Computed values

r²SCAN+D3(BJ) gives P replacing S (PS) (next to 3 Mo) in TaMoSSe3 in P3m1, trigonal (substituted fraction x = 1/6) a DOS near E_F (about ±0.4 eV) of 0.422 states/eV per atom.

r2SCAN meta-GGA predicts that La2Sn5 in P2/m has a DOS near E_F (about ±0.4 eV) of 0.458 states/eV per atom.

r²SCAN+rVV10 gives PtAg3 in Pm-3m, cubic (remark: doubtful) a DOS near E_F (about ±0.4 eV) of 0.257 states/eV per atom.

DFT (PBEsol) predicts that W replacing Sc (WSc) (site 1 of 3) in Sc7P3 in P6_3mc, hexagonal (substituted fraction x = 1/28) has a DOS near E_F (about ±0.4 eV) of 0.938 states/eV per atom.

BEEF-vdW gives Co2NiAg in P4/mmm, tetragonal a DOS near E_F (about ±0.4 eV) of 1.281 states/eV per atom, a spin polarisation in the vicinity of the Fermi level of -78.33 % and a largest local spin magnetic moment μ_spin of 1.741 μ_B.

HSE06 hybrid DFT gives a neutral Au vacancy (next to 3 Bi and 5 Sb) in In3Au4Sb3Bi2 in Cm (36-atom cell) a DOS near E_F (about ±0.4 eV) of 0.343 states/eV per atom.

r2SCAN meta-GGA predicts that Mg15Sb in P-6m2, hexagonal has a DOS near E_F (about ±0.4 eV) of 0.373 states/eV per atom.

r²SCAN+SOC gives F replacing C (FC) in Ti4ZnGeC2 in P-6m2, hexagonal (substituted fraction x = 1/8) a DOS near E_F (about ±0.4 eV) of 0.463 states/eV per atom.

vdW-DF2 gives Zn replacing In (ZnIn) in La6In2C in Fm-3m, cubic (substituted fraction x = 1/8) a DOS near E_F (about ±0.4 eV) of 1.129 states/eV per atom.

HSE06 hybrid DFT gives Sr5Cu3 in Fmmm a DOS near E_F (about ±0.4 eV) of 0.567 states/eV per atom.

r²SCAN+D3(BJ) gives Mg3TiRh4 in P4/mmm, tetragonal a DOS near E_F (about ±0.4 eV) of 0.377 states/eV per atom.

r²SCAN+SOC predicts that a neutral Mg vacancy in MgScIr4Ga2 in P4/mmm (32-atom cell) has a DOS near E_F (about ±0.4 eV) of 0.316 states/eV per atom.